Calculated properties

Q: What does PBEsol give for a Zn-for-Ga substitution (Zn(Ga)) in ordered In0.5Ga0.5AlO3 (space group R3) (1 out of 4)?
A: The lattice parameter a is 5.046 angstrom, the lattice parameter c is 13.44 angstrom, the average bond length at the dopant site (6 nearest neighbors) is 2.083 angstrom and the volume change per atom is 0.537 %.

Task: estimate the LDA result for the SnSi2 (100) surface (space group I-4m2) (H-terminated 8.2 Å slab).
Answer: theoretical lowest direct bandgap 0.745 eV

Task: estimate the PBE result for the ordered Ga0.75Al0.25P0.75As0.25 (010) surface (space group Cm) (d_slab = 5.9 Å).
Answer: E_surf 0.77 J/m^2

Task: estimate the PBE result for a neutral Mg-on-Sb antisite in Mg2Ir4GaSb (space group R-3m) (32-atom cell).
Answer: density of electronic states g(E) within roughly 0.4 eV on either side of the Fermi level 0.199 states/eV per atom

Task: estimate the PBE result for a Sn-for-In substitution (Sn(In)) in ordered In0.5Ga0.5Sb (space group P3m1) (1 out of 9).
Answer: theoretical HOMO-LUMO energy gap ΔEHL 0.000 eV

Measurements on ZrO2 (tetragonal, P42/nmc) find a mean surface energy of 0.9 J/m² (powder, nanostructure, surface enthalpy, nanocrystalline, area from XRD crystallite size, oxide melt solution calorimetry).
Task: estimate the PBE result for the t-zirconium dioxide (100) surface (d_slab = 5.4 Å).
Answer: E_surf 1.57 J/m^2

Task: estimate the PBE result for the W2MoSi6 (001) surface (space group C222) (d_slab = 19.8 Å).
Answer: E_surf 2.01 J/m^2

Q: What does LDA give for a Se-for-N substitution (Se(N)) in FeN (iron mononitride) (space group I-4m2) (25% Se doping, +2.4% biaxial strain in the (001) plane)?
A: The density of electronic states g(E) within roughly 0.4 eV on either side of the Fermi level is 0.856 states/eV per atom.

Q: What does MACE-MPA-0 (machine-learned potential) give for a Hf-for-Y substitution (Hf(Y)) in C14 YOs2 (space group P63/mmc) (1 out of 12)?
A: The ΔE_sub is -0.14 eV.

Task: estimate the PBE+D3(BJ) result for a neutral S monovacancy (V(S)) (site 4 of 4) in ordered W0.75Mo0.25S2 (space group Imm2) (24-atom supercell, elemental reference states).
Answer: defect formation enthalpy ΔHf 3.37 eV

Task: estimate the SCAN result for orthorhombic nickel germanide (space group Pnma).
Answer: density of electronic states g(E) within roughly 0.2 eV on either side of the Fermi level 0.282 states/eV per atom

Task: estimate the rVV10 result for a (100) film of InSb (indium(III) antimonide) (~12 Å thick).
Answer: work function φ 4.55 eV

Task: estimate the HSE06 result for the ordered Sn0.5Ge0.25Si0.25 (11-20) surface (space group R3m) (H-terminated 8.6 Å slab).
Answer: ionization energy 4.92 eV

Q: What does PBEsol give for delta-dinickel silicide?
A: The density of electronic states g(E) within roughly 0.4 eV on either side of the Fermi level is 0.413 states/eV per atom.

Q: What does r2SCAN give for the (110) surface plane of CdTe (cadmium telluride) (d_slab = 11.7 Å) (remark: doubtful: it includes the strain energy of another functional's geometry)?
A: The E_surf is 0.28 J/m^2.

Task: estimate the r2SCAN result for WPtPd (space group Imm2).
Answer: density of electronic states g(E) within roughly 0.2 eV on either side of the Fermi level 0.522 states/eV per atom and average vF 5.406 10⁵ m/s